{"compound": "Au3In3Sr", "space_group": "Pmmn, No. 59", "system": "r2SCAN-relaxed structure, a < b < c", "method": "r2SCAN + Boltzmann transport with a constant mean free path", "remark": "not checked against measurements", "transverse ordinary magnetoresistance Δρ/ρ_0 (three-axis mean, B × mean free path = 100 T·nm) [%]": 4.3, "transverse ordinary magnetoresistance Δρ/ρ_0 (three-axis mean, B × mean free path = 1000 T·nm) [%]": 78, "relative resistivity change from orbital motion in a longitudinal magnetic field, averaged over three axes at Bℓ = 100 T nm [%]": 2.8, "relative resistivity change from orbital motion in a longitudinal magnetic field, averaged over three axes at Bℓ = 1000 T nm [%]": 31}
{"compound": "PSn3Zr5", "space_group": "P6_3/mcm, No. 193", "system": "r2SCAN-relaxed structure", "method": "PBEsol + Boltzmann transport with a constant mean free path", "remark": "not checked against measurements", "transverse ordinary magnetoresistance Δρ/ρ_0 (three-axis mean, B × mean free path = 100 T·nm) [%]": 4.8, "transverse ordinary magnetoresistance Δρ/ρ_0 (three-axis mean, B × mean free path = 1000 T·nm) [%]": 94, "relative resistivity change from orbital motion in a longitudinal magnetic field, averaged over three axes at Bℓ = 100 T nm [%]": 2.4, "relative resistivity change from orbital motion in a longitudinal magnetic field, averaged over three axes at Bℓ = 1000 T nm [%]": 32}
{"compound": "La5PPb3", "space_group": "P6_3/mcm, No. 193", "system": "r2SCAN-relaxed structure", "method": "LAK + Boltzmann transport with a constant mean free path", "remark": "not checked against measurements; its Fermi surface is small, so slight doping could change this greatly", "transverse ordinary magnetoresistance Δρ/ρ_0 (three-axis mean, B × mean free path = 100 T·nm) [%]": 8.1, "transverse ordinary magnetoresistance Δρ/ρ_0 (three-axis mean, B × mean free path = 1000 T·nm) [%]": 230, "relative resistivity change from orbital motion in a longitudinal magnetic field, averaged over three axes at Bℓ = 100 T nm [%]": 2.6, "relative resistivity change from orbital motion in a longitudinal magnetic field, averaged over three axes at Bℓ = 1000 T nm [%]": 22}
{"compound": "MgZn2-type Al2Hf", "system": "r2SCAN-relaxed structure", "method": "LAK + Boltzmann transport with a constant mean free path", "remark": "not checked against measurements", "transverse ordinary magnetoresistance Δρ/ρ_0 (three-axis mean, B × mean free path = 100 T·nm) [%]": 7.5, "transverse ordinary magnetoresistance Δρ/ρ_0 (three-axis mean, B × mean free path = 1000 T·nm) [%]": 170, "relative resistivity change from orbital motion in a longitudinal magnetic field, averaged over three axes at Bℓ = 100 T nm [%]": 3.6, "relative resistivity change from orbital motion in a longitudinal magnetic field, averaged over three axes at Bℓ = 1000 T nm [%]": 33}
{"compound": "dihafnium sulfide (Hf2S)", "space_group": "P6_3/mmc, No. 194", "system": "r2SCAN-relaxed structure", "method": "r2SCAN + spin-orbit coupling + Boltzmann transport with a constant mean free path", "remark": "not checked against measurements", "transverse ordinary magnetoresistance Δρ/ρ_0 (three-axis mean, B × mean free path = 100 T·nm) [%]": 0.43, "transverse ordinary magnetoresistance Δρ/ρ_0 (three-axis mean, B × mean free path = 1000 T·nm) [%]": 22, "relative resistivity change from orbital motion in a longitudinal magnetic field, averaged over three axes at Bℓ = 100 T nm [%]": 0.088, "relative resistivity change from orbital motion in a longitudinal magnetic field, averaged over three axes at Bℓ = 1000 T nm [%]": 3.8}
{"compound": "AlB2-type lutetium diboride", "space_group": "P6/mmm, No. 191", "system": "r2SCAN-relaxed structure", "method": "r2SCAN + Boltzmann transport with a constant mean free path", "remark": "not checked against measurements", "transverse ordinary magnetoresistance Δρ/ρ_0 (three-axis mean, B × mean free path = 100 T·nm) [%]": 0.31, "transverse ordinary magnetoresistance Δρ/ρ_0 (three-axis mean, B × mean free path = 1000 T·nm) [%]": 17, "relative resistivity change from orbital motion in a longitudinal magnetic field, averaged over three axes at Bℓ = 100 T nm [%]": 0.099, "relative resistivity change from orbital motion in a longitudinal magnetic field, averaged over three axes at Bℓ = 1000 T nm [%]": 6.3}
{"compound": "B3CoMo3", "space_group": "Cmcm, No. 63", "system": "r2SCAN-relaxed structure, a < b < c", "method": "PBEsol + Boltzmann transport with a constant mean free path", "remark": "not checked against measurements", "transverse ordinary magnetoresistance Δρ/ρ_0 (three-axis mean, B × mean free path = 100 T·nm) [%]": 3.9, "transverse ordinary magnetoresistance Δρ/ρ_0 (three-axis mean, B × mean free path = 1000 T·nm) [%]": 83, "relative resistivity change from orbital motion in a longitudinal magnetic field, averaged over three axes at Bℓ = 100 T nm [%]": 1.9, "relative resistivity change from orbital motion in a longitudinal magnetic field, averaged over three axes at Bℓ = 1000 T nm [%]": 26}
{"compound": "Ag5Sr", "space_group": "P6/mmm, No. 191", "system": "r2SCAN-relaxed structure", "method": "LAK + Boltzmann transport with a constant mean free path", "remark": "not checked against measurements", "transverse ordinary magnetoresistance Δρ/ρ_0 (three-axis mean, B × mean free path = 100 T·nm) [%]": 4.4, "transverse ordinary magnetoresistance Δρ/ρ_0 (three-axis mean, B × mean free path = 1000 T·nm) [%]": 67, "relative resistivity change from orbital motion in a longitudinal magnetic field, averaged over three axes at Bℓ = 100 T nm [%]": 2.3, "relative resistivity change from orbital motion in a longitudinal magnetic field, averaged over three axes at Bℓ = 1000 T nm [%]": 27}
{"compound": "Lu3Ni6Si2", "space_group": "Im-3m, No. 229", "system": "r2SCAN-relaxed structure", "method": "HSE06 + Boltzmann transport with a constant mean free path", "remark": "not checked against measurements", "transverse ordinary magnetoresistance Δρ/ρ_0 (three-axis mean, B × mean free path = 100 T·nm) [%]": 9.5, "transverse ordinary magnetoresistance Δρ/ρ_0 (three-axis mean, B × mean free path = 1000 T·nm) [%]": 210, "relative resistivity change from orbital motion in a longitudinal magnetic field, averaged over three axes at Bℓ = 100 T nm [%]": 1.8, "relative resistivity change from orbital motion in a longitudinal magnetic field, averaged over three axes at Bℓ = 1000 T nm [%]": 14}
{"compound": "Au3K2", "space_group": "Immm, No. 71", "system": "r2SCAN-relaxed structure, a < b < c", "method": "HSE06 + Boltzmann transport with a constant mean free path", "remark": "not checked against measurements", "transverse ordinary magnetoresistance Δρ/ρ_0 (three-axis mean, B × mean free path = 100 T·nm) [%]": 1.0, "transverse ordinary magnetoresistance Δρ/ρ_0 (three-axis mean, B × mean free path = 1000 T·nm) [%]": 28, "relative resistivity change from orbital motion in a longitudinal magnetic field, averaged over three axes at Bℓ = 100 T nm [%]": 0.38, "relative resistivity change from orbital motion in a longitudinal magnetic field, averaged over three axes at Bℓ = 1000 T nm [%]": 8.6}
{"compound": "hexagonal Laves phase Os2Zr", "system": "r2SCAN-relaxed structure", "method": "r2SCAN + Boltzmann transport with a constant mean free path", "remark": "not checked against measurements", "transverse ordinary magnetoresistance Δρ/ρ_0 (three-axis mean, B × mean free path = 100 T·nm) [%]": 2.7, "transverse ordinary magnetoresistance Δρ/ρ_0 (three-axis mean, B × mean free path = 1000 T·nm) [%]": 73, "relative resistivity change from orbital motion in a longitudinal magnetic field, averaged over three axes at Bℓ = 100 T nm [%]": 1.4, "relative resistivity change from orbital motion in a longitudinal magnetic field, averaged over three axes at Bℓ = 1000 T nm [%]": 28}
{"compound": "Lu2Ni12P7", "space_group": "P-6, No. 174", "system": "r2SCAN-relaxed structure", "method": "PBEsol + Boltzmann transport with a constant mean free path", "remark": "not checked against measurements", "transverse ordinary magnetoresistance Δρ/ρ_0 (three-axis mean, B × mean free path = 100 T·nm) [%]": 2.5, "transverse ordinary magnetoresistance Δρ/ρ_0 (three-axis mean, B × mean free path = 1000 T·nm) [%]": 79, "relative resistivity change from orbital motion in a longitudinal magnetic field, averaged over three axes at Bℓ = 100 T nm [%]": 1.2, "relative resistivity change from orbital motion in a longitudinal magnetic field, averaged over three axes at Bℓ = 1000 T nm [%]": 25}